Calculated properties

transition-state theory on rev-vdW-DF2//r²SCAN+rVV10 gives MoCl5 adsorbed on a full inhibitor layer of butylphosphonic acid (bound by BuPO3H2 + OH* → PC4H10O3* + H2O; 3.4 per nm²), less one molecule per cell, on amorphous SiO2 with 4.1 OH per nm² (1.45 nm² cell, gas at 10 Pa) (remark: not checked against measurements; one patch of a glass that a learned potential made; the slab has a lower form; with estimated vibrations) a log10(θ) at adsorption-desorption equilibrium for the intact molecule, 400 °C, reactions ignored of -2.5.